Computed values

With transition-state theory with Eckart tunneling on PW6B95-D3(BJ)//ωB97X-D3(BJ), we obtain for the gas-phase proton-transfer reaction SiH3Br + H2 → SiH4 + HBr (remark: the same calculation in ωB97M-V missed its lab check on rates) a log10 of the bimolecular rate constant in cm³/(molecule·s) at 100 °C (high-pressure limit) of -41.9, a log10 of the bimolecular rate constant in cm³/(molecule·s) at 200 °C (high-pressure limit) of -35.4, a log10 of the bimolecular rate constant in cm³/(molecule·s) at 300 °C (high-pressure limit) of -31.2 and a log10 of the bimolecular rate constant in cm³/(molecule·s) at 400 °C (high-pressure limit) of -28.2.

With r2SCAN+rVV10, we obtain for Ca-doped tetragonal (P42/nmc) Hf0.75Zr0.25O2 with Ca on 6.25% of cation sites and compensating vacancies on 3.12% of O sites (stress-free, Hf23Zr7Ca2O62 SQS supercell, one configuration) (remark: not checked against measurements; the tetragonal cell is distorted, and is tetragonal only on average) an orientationally averaged ε∞ of 4.71.

With rev-vdW-DF2, we obtain for the band of the bend of OH bonded to two Hf (the highest in wavenumber of 5 such; one mode per cell) at the reacting site before the step O-HfCl3* + H2O → O-HfCl2(OH)* + HCl (earlier: HfCl4 binds at O-H and loses Cl as HCl) on amorphous HfO2 slab bearing 6.7 OH per square nanometer of surface (1.2 nm² supercell) (remark: not checked against measurements; one small patch, and a learned potential made the glass) an IR intensity per cell from the dynamic dipole normal to the surface of 5.1 km/mol.

With DFT-r2SCAN, we obtain for an O atom (bonded to 3 In and 1 Ga; 2.89 Å from the defect) at interstitial H (charge -1; as H on metal; nearest metals Ga at 1.6 Å, In at 2.1 Å, In at 2.9 Å, Zn at 3.4 Å and Ga at 3.7 Å) in amorphous phase of In-Ga-Zn-O with 2:1:3 cation stoichiometry (remark: not checked against measurements; a learned potential made the glass; usually not the lowest form at this charge; includes a lasting rearrangement of the glass; without the cell's charged background, about 0.2 eV higher per unit of positive charge; with the core hole its sign may differ) an initial-state O 1s core-level binding energy shift relative to the O average in the defect-free film of 0.01 eV and an initial-state chemical shift of the O 1s XPS binding energy from the same atom's defect-free value of 0.05 eV.

With optB86b-vdW on r2SCAN geometries, we obtain for Os on the N site in Ti2CN [No. 141] (ordered alloy) (remark: not checked against measurements) a solution energy of Os relative to bulk Os and N2 of 9.47 eV.

With harmonic transition-state theory on r2SCAN+rVV10//rev-vdW-DF2, we obtain for the reaction AlH(CH3O)* → Al(CH3O)* + H* on Al-terminated D023-ZrAl3(110) (remark: the same calculation in rev-vdW-DF2 missed its lab check on barriers) a log10(k1/s⁻¹), forward step, T = 200 °C of 5.7, a log10(k1/s⁻¹), forward step, T = 300 °C of 7.0, a log10(k1/s⁻¹), forward step, T = 400 °C of 7.8 and a lg(k_rev/s⁻¹) at 300 °C, site-normalised, unit coverages of 10.6.

Calculations on initially bare hexagonal La2O3(0001), after adsorbing 5.8 HCl per nm² (1.20 nm² cell) with HSE06//r2SCAN+rVV10 (remark: a rebuilt layer, which a real surface needn't reach) yield a ΔE_vac vs. the unmodified surface (referenced to the potential deep in the slab) of 1.19 eV.

With PBE0-D3(BJ) on r2SCAN+rVV10 geometries, we obtain for the reaction As-Se + NH3 → As-NH2 + H-Se of one molecule with one As-Se bond in As2Se3 in non-crystalline form (breaking one 2.46 Å bond, chosen for its low saddle-point energy, between an attacked As with 3 Se ligands and a leaving Se linking 2 As at an angle of 91°) (remark: barely checked against measurements; a learned potential made the glass; probably about 0.2 eV too low, to judge by coupled cluster on molecules) a reaction barrier measured from the free molecule and the empty glass of 0.61 eV and an activation barrier ΔE‡ referenced to the molecule's most stable precursor state at the bond of 0.97 eV.

Calculations on an N atom (in N2O; bonded to N and O) of reacted N2O (turned into CH3N2O (with CH3 from the slab, on Si)) on Si(111) surface with each topmost Si atom capped by one CH3 (surface concentration Γ = 0.87 nm⁻²) with PBEsol ΔSCF on r2SCAN+rVV10 geometries (remark: not checked against measurements; other products may be lower; less sure, as electrons probably drifted into a level that the hole pulls down) yield a core-level N 1s binding-energy shift (relative to N bonded to N and O in gaseous N2O) of -7.65 eV.

Calculations on the band of the bend of OH bonded to Si (mixed with the Si-O stretch of OH bonded to Si; motion of the slab's own bonds; 3 modes per cell) at the reacting site before the step O-HfBr3* + H2O → O-HfBr2(OH)* + HBr (earlier: HfBr4 binds at O-H and loses Br as HBr) on (101)-oriented alpha-cristobalite SiO2 with 4.9 Q3 Si-OH surface sites per nm² (1.6 nm² supercell) with r2SCAN+rVV10 (remark: such values missed their lab check in r2SCAN+rVV10; less sure, as it couples to atoms that were held) yield a minimum harmonic wavenumber among the band's modes of 863 cm⁻¹, a highest harmonic frequency in the band of 901 cm⁻¹, a harmonic vibrational frequency for an electric field normal to the surface of 892 cm⁻¹ and a harmonic wavenumber for an electric field parallel to the surface of 873 cm⁻¹.

Calculations on the reaction La(NH2)* + F* + NH3(g) → La(NH2)2* + HF(g) at a top La atom (originally bonded to 9 F) on LaF3(0001) slab (surface unit cell of 1.33 nm²) with r2SCAN+rVV10 (remark: not checked against measurements; a state may be metastable) yield a reaction energy of ligand uptake of 1.69 eV.

Calculations on an O vacancy with added N near the interface of orthorhombic Hf0.5Zr0.5O2(100) on amorphous SiO2 (0.7 Å from interface 1, on the orthorhombic Hf0.5Zr0.5O2 side) with DFT-HSE06 (remark: one site in one model; a lower state of another sort isn't counted; includes a wider rearrangement of the stack; not checked against measurements) yield a binding energy of N relative to a free N atom (positive if bound), charge state +2 before and after binding of 1.94 eV and a binding energy (positive if bound) relative to a free N atom (Fermi level at mid-gap of orthorhombic Hf0.5Zr0.5O2) of 2.35 eV.

With DFT-HSE06, we obtain for Al on Ge's site next to S on Ge's site in diamond-cubic Ge [Fd-3m] (at the measured lattice, charge 0, spin 1/2, about C3v symmetry, nucleus: S with 1 Al at 2.41 Å and 3 Ge at 2.51 to 2.52 Å, part of the defect, 2.51 Å from the atom with the most spin) (remark: the cell is far too small for this state; sensitive to the k-mesh; the isotropic part lacks core polarization) an isotropic hyperfine parameter a for ³³S of 273 MHz and a b(³³S) [A∥ = a + 2b] of 4.89 MHz.

Calculations on S trapped at a vacancy in W [Pm-3n] (the lowest of the inequivalent W sites, vacancies in equilibrium, under 1 bar of S2, if no compound forms) with PBEsol on rescaled r2SCAN geometries (remark: not checked against measurements) yield a base-10 logarithm of the solid solubility of sulfur at 100 °C in atoms per matrix atom of -16.6, a base-10 logarithm of the solid solubility of sulfur at 400 °C in atoms per matrix atom of -11.1 and a base-10 logarithm of the solid solubility of sulfur at 800 °C in atoms per matrix atom of -8.5.

With LAK on r2SCAN geometries, we obtain for an In atom (neighbours O at 2.11, 2.11, 2.11, 2.16 and 2.17 Å; nearest metal In at 3.06 Å; 4.85 Å from the defect) at an O vacancy with one H 2.0 Å away (charge 0; as H on metal; the missing O was bonded to 2 In and 2 Zn; the metals nearest to the vacant site are In at 2.1 Å, In at 2.2 Å, Zn at 2.2 Å, Zn at 2.4 Å and Zn at 3.4 Å) in amorphous phase of In-Ga-Zn-O with 2:1:1 cation stoichiometry (remark: not checked against measurements; a learned potential made the glass; it may ionize in a larger cell; the isotropic part lacks core polarization; this form is never the stable one in HSE06) a ¹¹⁵In Fermi contact hyperfine coupling of 94.0 MHz, a weakest principal hyperfine coupling to the indium-115 nucleus of 92.0 MHz, a ¹¹⁵In HFCC (intermediate-magnitude principal component) of 92.0 MHz and a ¹¹⁵In A-tensor principal value (largest by absolute value) of 97.0 MHz.

Calculations on NiSi [No. 62] (MnP-type phase, cell edges b < a < c, uniaxial strain ⊥ (001), laterally clamped) with DFT-r2SCAN (remark: the structure may change to another form before the highest stress; past the first instability in r2SCAN) yield a lowest phonon frequency at 21% tensile strain (small-supercell wavevectors, translational modes excluded, negative if imaginary) of -2.39 THz and a lowest phonon frequency at 30% tensile strain (small-supercell wavevectors, translational modes excluded, negative if imaginary) of -2.10 THz.